Computed values

zinc-blende SiGe [F-43m], vacancy of Ge next to a vacancy of Si, an ordered alloy, charge -3, spin 1/2, about C1 symmetry, nucleus: Si with 3 Ge at 2.41 to 2.51 Å, 4.28 Å from the atom with the most spin; r2SCAN on HSE06 geometries (remark: sensitive to the k-mesh; rough, as it's sensitive to the k-mesh; the isotropic part lacks core polarization); ²⁹Si Fermi contact term: -77.7 MHz; anisotropic ²⁹Si hyperfine constant b (A∥ = a + 2b): -6.02 MHz